[rev-vdW-DF2] reaction HI* + O* → OH* + I* on Al-terminated D023-ZrAl3(110) (remark: this method missed its lab check; no saddle was found on the path): energy of the proposed path's top above the separately adsorbed reactants = 0.11 eV
[RPBE//rev-vdW-DF2] reaction MoO2(acac)2* + O* → MoO2(CH3C(O)CHC(CH2)O)(acac)* + OH* on Mo(321) precovered with 7.8 O per nm², 1.67 nm² cell, acac: acetylacetonate (remark: the layer rearranges into a higher form than its reference, and a lower one may exist; no saddle, and the path may rise further): energy of the proposed path's top above the separately adsorbed reactants = 2.02 eV
[optB88-vdW//rev-vdW-DF2] hydrogen abstraction from HCOOH* by acac*, yielding HCOO* and Hacac*, on Cu(111), Hacac: acetylacetone (enol), acac: acetylacetonate (remark: the same calculation in rev-vdW-DF2 missed its lab check; no saddle, as the path falls straight to the products): energy of the proposed path's top above the separately adsorbed reactants = 0.04 eV